Simulation summary

1. MgWN2 (P63/mmc): DFT-PBEsol (remark: doubtful) electron effective mass 0.46 m_e
2. TlCu2BiCl6 (R-3), Pb substituting for Bi, 1 in 4: WC (remark: doubtful: it includes the strain energy of another functional's geometry) energy of substitution 0.04 eV
3. PdV$_4$Ta (Cmmm): MACE-MPA-0 (machine-learned potential) volume per atom 14.6 Å³ per atom
4. MgFe2Pd9 (P4/mmm), neutral Pd vacancy (site 1 of 4), 48-atom cell, from the pure elements: MACE-MPA-0 (machine-learned potential) E$_{form}$ 1.34 eV
5. ordered MgBr$_{0.5}$I$_{1.5}$ (Pm), nanosheet, 1-layer slab: HSE06+D3 mean distance to the closest neighbouring atom 2.807 Å, z$_{max}$ − z$_{min}$ of the atomic positions 3.404 Å, unit-cell parameter a 4.086 Å, length of lattice vector b 7.052 Å
6. ZrHfO (P3m1): DFT-HSE06 electronic DOS in a window of about ±0.2 eV centered on the Fermi energy 0.198 states/eV per atom, avg. Fermi velocity v$_F$ 7.852 10⁵ m/s
7. Zr2Cu2P3 (P-1): DFT (LDA) electronic DOS in a window of about ±0.4 eV centered on the Fermi energy 0.374 states/eV per atom
8. RbCsAs$_3$ (Fmmm): DD-RSH-CAM theoretical largest energy gap near the Fermi level 1.324 eV, theoretical gap between the highest occupied and lowest unoccupied levels 1.324 eV
9. Zn$_4$AgNi, (100) slab, ~13 Å thick ({001} of the parent tetragonal lattice), outermost Zn replaced by Cu: DFT-PBEsol mean distance to the closest neighbouring atom 2.486 Å, z$_{max}$ − z$_{min}$ of the atomic positions 10.95 Å, nearest-neighbour distance from a substitution site to the rest of the slab 2.414 Å
10. CuNiPdLa$_2$ (P2$_1$/m), (010) surface, t$_{film}$ = 6.2 Å: DFT-PBEsol electronic DOS in a window of about ±0.2 eV centered on the Fermi energy 0.685 states/eV per atom
11. Cu$_2$Ag$_3$Co (P3m1), (11$\bar{2}$0) surface, t$_{film}$ = 8.2 Å: DFT-HSE06 work function Φ 4.09 eV
12. GaAlAu$_2$Zr$_2$ (P$\bar{4}$m2): WC electron effective mass 0.33 m_e
13. ZnMg$_3$C$_4$N$_8$ (R$\bar{3}$m): G0W0+BSE n(589 nm) with excitonic effects 1.871
14. TiCo (Pnma), neutral Ti vacancy, 32-atom cell, Co-rich: BEEF-vdW (remark: doubtful: it includes the strain energy of another functional's geometry) E$_{form}$ 2.01 eV
15. AgGaBr2I2 (P1), neutral Ga-on-Ag antisite, 30-atom cell: DFT-HSE06 average outward displacement of the defect's nearest neighbors 0.220 Å, maximum displacement of a host atom from its unrelaxed position 0.833 Å
16. Si4Sn3Ge (P-43m), neutral Si-on-Ge antisite, 32-atom cell, from the pure elements: DFT-PBEsol E$_{form}$ 0.03 eV